- amorphous In-Ga-O with In:Ga = 1:5, O vacancy holding one H (charge 0; as H on metal; the missing O was bonded to 1 In and 2 Ga; nearest metals Ga at 1.7 Å, In at 1.9 Å, Ga at 2.3 Å, Ga at 3.3 Å and In at 3.4 Å): HSE06 (remark: not checked against measurements; a learned potential made the glass) energy of charge state q minus the mean energy of states q−1 and q+1 (q is never stable when positive) 0.95 eV
- a-InGaZnO₄ (low density, 5.53 g/cc), interstitial H (charge 0; as H on metal; nearest metals Zn at 1.7 Å, Zn at 1.7 Å, Ga at 3.0 Å, Zn at 3.3 Å and In at 3.4 Å): HSE06 (remark: not checked against measurements; a learned potential made the glass; the structure isn't a minimum in HSE06) ΔE vs. mean of neighbouring charge states (positive if this form is never stable, hydride at -1 only) 2.17 eV
- amorphous indium gallium zinc oxide with an atomic ratio of In:Ga:Zn = 1:1:2, interstitial H (charge 0; as H on metal; nearest metals Zn at 1.8 Å, Zn at 1.8 Å, Ga at 2.5 Å, Zn at 2.9 Å and Zn at 3.0 Å): HSE06 (remark: not checked against measurements; a learned potential made the glass; the structure isn't a minimum in HSE06) ΔE vs. mean of neighbouring charge states (positive if this form is never stable, hydride at -1 only) 2.40 eV
- amorphous In-Ga-Zn oxide (In:Ga:Zn = 3:1:1), O vacancy (charge +1; the missing O was bonded to 4 In; nearest metals In at 2.2 Å, In at 2.2 Å, In at 2.3 Å, In at 2.3 Å and Ga at 3.8 Å): HSE06 (remark: not checked against measurements; a learned potential made the glass; it may ionize in a larger cell) energy of charge state q minus the mean energy of states q−1 and q+1 (q is never stable when positive) 1.01 eV
- amorphous In-Zn-O with In:Zn = 1:5, O vacancy holding one H (charge 0; as H on metal; the missing O was bonded to 2 In and 1 Zn; nearest metals Zn at 2.0 Å, In at 2.1 Å, In at 2.6 Å, Zn at 2.8 Å and Zn at 3.0 Å): HSE06 (remark: not checked against measurements; a learned potential made the glass; it may ionize in a larger cell) energy of charge state q minus the mean energy of states q−1 and q+1 (q is never stable when positive) 1.47 eV
- amorphous In-Ga-Zn oxide (In:Ga:Zn = 3:2:1), O vacancy holding one H (charge 0; as H on metal; the missing O was bonded to 4 In; nearest metals In at 2.1 Å, In at 2.1 Å, In at 2.1 Å, In at 2.6 Å and In at 2.9 Å): HSE06 (remark: not checked against measurements; a learned potential made the glass; a separate and much higher structure than the next lower charge's; it may ionize in a larger cell) energy of charge state q minus the mean energy of states q−1 and q+1 (q is never stable when positive) 2.49 eV
- amorphous In-Ga-Zn oxide (In:Ga:Zn = 10:1:1), O vacancy (charge +1; the missing O was bonded to 3 In and 1 Zn; nearest metals In at 2.2 Å, In at 2.2 Å, Zn at 2.7 Å, In at 2.8 Å and Zn at 3.7 Å): HSE06 (remark: not checked against measurements; a learned potential made the glass) energy of charge state q minus the mean energy of states q−1 and q+1 (q is never stable when positive) 1.34 eV
- amorphous indium gallium zinc oxide with an atomic ratio of In:Ga:Zn = 5:1:3, interstitial H (charge 0; as H on metal; nearest metals Zn at 1.8 Å, In at 2.0 Å, In at 2.7 Å, Zn at 2.9 Å and Zn at 3.6 Å): HSE06 (remark: not checked against measurements; a learned potential made the glass; the structure isn't a minimum in HSE06) ΔE vs. mean of neighbouring charge states (positive if this form is never stable, hydride at -1 only) 2.33 eV